- La5 Sn1 Zn2 [#140], substitutional Cu on the Zn site (Cu_Zn), 1/8 substitution: r2SCAN+D3(BJ) substitution energy 0.45 eV
- Hf1 Mo1 N4 Zr2 [#156], substitutional C on the N site (C_N) (next to 3 Hf and 3 Mo), 1/16 substitution: HSE06 substitution energy 0.36 eV
- Co2 Ir1 Ni1 [#123], substitutional Rh on the Co site (Rh_Co), 1/16 substitution: r2SCAN+rVV10 (remark: doubtful: it includes the strain energy of another functional's geometry) substitution energy 0.28 eV
- CsCl-type RhIn [#221], substitutional Cd on the Rh site (Cd_Rh), 1/16 substitution: vdW-DF (remark: doubtful: it includes the strain energy of another functional's geometry) substitution energy 1.70 eV
- Co3 Sc4 Zn1 [#123], substitutional Cu on the Zn site (Cu_Zn), 1/4 substitution: SevenNet-l3i5 (machine-learned potential) substitution energy 0.29 eV
- Al1 Ca1 Ga1 Zn2 [#119], substitutional In on the Zn site (In_Zn), 1/10 substitution: optB88-vdW (remark: doubtful: it includes the strain energy of another functional's geometry) substitution energy 0.30 eV
- Pd20Te7 [R-3], B substituting for Te (12-fold site), 1 in 7: r2SCAN+D3(BJ)-ATM substitution energy 1.87 eV
- Mn2CoGe [F-43m], Rh substituting for Co, 1 in 8: MACE-MPA-0 (machine-learned potential) substitution energy -0.12 eV
- Ca1 In4 Mg1 Ni2 [#38], substitutional Cd on the Ca site (Cd_Ca), 1/4 substitution: PET-MAD-S 1.6 (machine-learned potential) substitution energy 1.49 eV
- Ag1 Mg1 Pd1 Sr1 [#160], substitutional Cu on the Pd site (Cu_Pd), 1/8 substitution: r2SCAN substitution energy 1.22 eV
- Cd6HgSe3Te4 [Imm2], S substituting for Te (site 1 of 4), 1 in 8: LDA (remark: doubtful: it includes the strain energy of another functional's geometry) substitution energy -0.81 eV
- Ba1 O3 Zr1 [#140], substitutional Sr on the Ba site (Sr_Ba), 1/8 substitution: vdW-DF3-opt1 (remark: doubtful: it includes the strain energy of another functional's geometry) substitution energy 0.17 eV
- Ag1 Au3 Sn3 [#148], substitutional Zn on the Ag site (Zn_Ag), 1/4 substitution: r2SCAN substitution energy 0.11 eV
- Mg2Zn3Ga4 [Fmmm], Cd substituting for Ga, 1 in 16: HSE06 substitution energy -0.01 eV
- As3 Ga4 N1 [#38], substitutional Zn on the Ga site (Zn_Ga) (next to 2 N), 1/16 substitution: LDA (remark: doubtful: it includes the strain energy of another functional's geometry) substitution energy 0.12 eV
- beta′-MoO3, substitutional Ge on the Mo site (Ge_Mo) (site 2 of 2), 1/8 substitution: r2SCAN substitution energy 6.02 eV
- Rh, substitutional Ni (Ni_Rh), 1/27 substitution: r2SCAN substitution energy 0.35 eV
- Mg2 Pd1 Y1 [#63], substitutional Cu on the Pd site (Cu_Pd), 1/6 substitution: BEEF-vdW substitution energy 1.31 eV
- Pt3 S4 Se1 Te1, substitutional P on the S site (P_S) (site 1 of 2) in a sheet, 1/16 substitution: r2SCAN substitution energy 1.07 eV
- Cr1 N1 [#139], substitutional Mn on the Cr site (Mn_Cr), 1/16 substitution: vdW-DF-cx (remark: doubtful: it includes the strain energy of another functional's geometry) substitution energy 0.46 eV
- orthorhombic SrZrO3 [#62], substitutional In on the Zr site (In_Zr), 1/8 substitution: r2SCAN+D3(BJ) substitution energy 8.04 eV
- In3 S6 Sc1 [#146], substitutional Se on the S site (Se_S) (site 2 of 2), 1/18 substitution: PBEsol substitution energy 0.32 eV
- Ag2 Ge1 Te4 Zn1 [#82], substitutional Bi on the Te site (Bi_Te), 1/16 substitution: r2SCAN substitution energy 1.36 eV
- 1T-ZrTe2 [P-3m1], Hf substituting for Zr, 1 in 9: r2SCAN+rVV10 (remark: doubtful: it includes the strain energy of another functional's geometry) substitution energy 0.24 eV
- MnAg3Se4 [I-42m], Re substituting for Mn, 1 in 4: MS1 (remark: doubtful: it includes the strain energy of another functional's geometry) substitution energy 0.96 eV
- Co1 Mn6 Pt1 [#123], substitutional Ni on the Co site (Ni_Co), 1/4 substitution: PBEsol (remark: doubtful) substitution energy 0.03 eV
- Ga1 In1 Mg14 [#123], substitutional Pb on the Ga site (Pb_Ga), 1/4 substitution: r2SCAN+SOC (remark: doubtful: it includes the strain energy of another functional's geometry) substitution energy -0.06 eV
- Be1 Se4 Zn3 [#215], substitutional Te on the Se site (Te_Se), 1/16 substitution: PET-OMat-S (machine-learned potential) substitution energy 0.71 eV
- Pd3 Pt4 Si8 Ti1 [#6], substitutional Ga on the Pt site (Ga_Pt) (site 3 of 4), 1/8 substitution: PBEsol substitution energy 2.12 eV
- Pd2Cu3 [C2/m], Au substituting for Pd, 1 in 12: HSE06 substitution energy 0.27 eV
- Nb1 Se2 [#194], substitutional Ir on the Nb site (Ir_Nb) (site 2 of 2), 1/12 substitution: vdW-DF-cx (remark: doubtful: it includes the strain energy of another functional's geometry) substitution energy 2.22 eV
- Th2S2SeH2, Bi substituting for Se in a sheet, 1 in 4: r2SCAN substitution energy 4.03 eV